DFT results

* monoclinic C8H8Br2O2 [P21/c, no. 14]: r2SCAN+rVV10 magnitude of e²qQ/h at the Br site 566 MHz, highest NQR transition frequency for Br 284 MHz